[AM05] rhombohedral CuAlTe2 [#160] (remark: without LO-TO splitting): highest-frequency Γ mode without LO–TO splitting = 368 cm-1
[PET-OMAD-S (machine-learned potential)] rhombohedral Ga4Al3Sb2As5 [#160] (remark: without LO-TO splitting): highest-frequency Γ mode without LO–TO splitting = 358 cm-1
[DFT (PBEsol)] rhombohedral CaPbC2O6 [#148] (remark: without LO-TO splitting): highest-frequency Γ mode without LO–TO splitting = 1417 cm-1
[EAM (force field)] Fe8Co [I4/mmm] (remark: without LO-TO splitting): highest-frequency Γ mode without LO–TO splitting = 282 cm-1
[PET-MAD-S 1.6 (machine-learned potential)] W4Ru5Ag [C2/m] (remark: without LO-TO splitting): highest-frequency Γ mode without LO–TO splitting = 248 cm-1
[MEAM (force field)] tetragonal Ni5Mn3 [#139] (remark: doubtful: it relaxed to a cell whose proportions differ from the given one's by over 8%; without LO-TO splitting): highest-frequency Γ mode without LO–TO splitting = 306 cm-1
[SevenNet-l3i5 (machine-learned potential)] trigonal ordered Cd0.25Hg0.5Zn0.25S [#156] (remark: without LO-TO splitting): highest-frequency Γ mode without LO–TO splitting = 301 cm-1
[SevenNet-0 (machine-learned potential)] tetragonal Mg4RuCu3 [#123] (remark: without LO-TO splitting): highest-frequency Γ mode without LO–TO splitting = 296 cm-1
[rVV10] triclinic C9H6FeO8 [#2], under 0.5 GPa (remark: without LO-TO splitting): highest-frequency Γ mode without LO–TO splitting = 3114 cm-1
[PET-OMat-S (machine-learned potential)] rhombohedral Ta2Cr3Cu [#166] (remark: without LO-TO splitting): highest-frequency Γ mode without LO–TO splitting = 354 cm-1
[DFT (PBEsol)] orthorhombic ZrTa2C [#65] (remark: without LO-TO splitting): highest-frequency Γ mode without LO–TO splitting = 750 cm-1
[optB88-vdW] CsCl-type RuGa, (001) in-plane biaxial strain of -0.75% (remark: without LO-TO splitting): highest-frequency Γ mode without LO–TO splitting = 218 cm-1
[GFN1-xTB (tight binding)] rhombohedral B4P3As [#160] (remark: without LO-TO splitting): highest-frequency Γ mode without LO–TO splitting = 774 cm-1
[PET-OMat-S (machine-learned potential)] rhombohedral GaBN2 [#160] (remark: without LO-TO splitting): highest-frequency Γ mode without LO–TO splitting = 1153 cm-1
[GFN1-xTB (tight binding)] cubic Pb3HgTe4 [#215] (remark: without LO-TO splitting): highest-frequency Γ mode without LO–TO splitting = 159 cm-1
[DFT (PBEsol)] orthorhombic Co3In2B2 [#65] (remark: without LO-TO splitting): highest-frequency Γ mode without LO–TO splitting = 847 cm-1
[SevenNet-0 (machine-learned potential)] orthorhombic NbCoNiCu [#47] (remark: doubtful: it relaxed to a cell whose proportions differ from the given one's by over 8%; without LO-TO splitting): highest-frequency Γ mode without LO–TO splitting = 217 cm-1
[SevenNet-0 (machine-learned potential)] hexagonal In5C3P [#186] (remark: without LO-TO splitting): highest-frequency Γ mode without LO–TO splitting = 564 cm-1
[MACE-MPA-0+D3(BJ) (machine-learned potential)] monoclinic ordered Al0.5In0.5Cl3 [#15] (remark: without LO-TO splitting): highest-frequency Γ mode without LO–TO splitting = 376 cm-1
[DFT (PBEsol)] Pb2CdSnSe4 [R-3m] (remark: without LO-TO splitting): highest-frequency Γ mode without LO–TO splitting = 156 cm-1
[PET-OMat-S (machine-learned potential)] tetragonal Sc2Fe9Ga [#123] (remark: without LO-TO splitting): highest-frequency Γ mode without LO–TO splitting = 298 cm-1
[PET-MAD-S 1.6 (machine-learned potential)] cubic Hf4BC3 [#221] (remark: without LO-TO splitting): highest-frequency Γ mode without LO–TO splitting = 572 cm-1
[MACE-MPA-0 (machine-learned potential)] CoNi4Al5 [P3m1] (remark: without LO-TO splitting): highest-frequency Γ mode without LO–TO splitting = 355 cm-1
[PET-OMat-S (machine-learned potential)] rhombohedral W2RuCo3 [#166] (remark: without LO-TO splitting): highest-frequency Γ mode without LO–TO splitting = 386 cm-1
[MACE-MPA-0+D3(BJ) (machine-learned potential)] trigonal Ba3Ga3Si2SbO14 [#150] (remark: without LO-TO splitting): highest-frequency Γ mode without LO–TO splitting = 943 cm-1
[PET-OMAD-S (machine-learned potential)] ThCr2Si2-type BaPd2As2 [#139] (remark: without LO-TO splitting): highest-frequency Γ mode without LO–TO splitting = 179 cm-1
[MACE-MPA-0 (machine-learned potential)] trigonal ordered Rb0.5Na2.5As [#156] (remark: without LO-TO splitting): highest-frequency Γ mode without LO–TO splitting = 206 cm-1
[DFT (PBEsol)] orthorhombic Ca2LaPt2PdGe3 [#38] (remark: without LO-TO splitting): highest-frequency Γ mode without LO–TO splitting = 237 cm-1
[PET-OMat-S (machine-learned potential)] CsCoS2 [Immm] (remark: doubtful: it relaxed to a cell whose proportions differ from the given one's by over 8%; without LO-TO splitting): highest-frequency Γ mode without LO–TO splitting = 399 cm-1
[PET-OMAD-S (machine-learned potential)] orthorhombic ordered In0.8Al0.2P0.6As0.4 [#44] (remark: without LO-TO splitting): highest-frequency Γ mode without LO–TO splitting = 401 cm-1
[EAM (force field)] Ta5Mo [Cmmm] (remark: without LO-TO splitting): highest-frequency Γ mode without LO–TO splitting = 194 cm-1
[MACE-MPA-0 (machine-learned potential)] monoclinic Ti2Cu7 [#12] (remark: without LO-TO splitting): highest-frequency Γ mode without LO–TO splitting = 345 cm-1